{"compound": "cubic Nb2Hf7N9", "space_group": "No. 225", "method": "PBEsol", "formation enthalpy [eV/atom]": -1.73}
{"compound": "monoclinic VTi47Ge47Si", "space_group": "No. 6", "method": "r2SCAN", "formation enthalpy [eV/atom]": -0.62}
{"compound": "monoclinic Si", "space_group": "No. 12", "method": "r2SCAN", "formation enthalpy [eV/atom]": 0.09}
{"compound": "trigonal Cr3Te4", "space_group": "No. 164", "method": "r2SCAN+rVV10", "formation enthalpy [eV/atom]": -0.41}